Simulation summary

Sc2Ir3Al9 (space group Cmcm) | r2SCAN | total magnetic moment per atom 0.00 Bohr magnetons per atom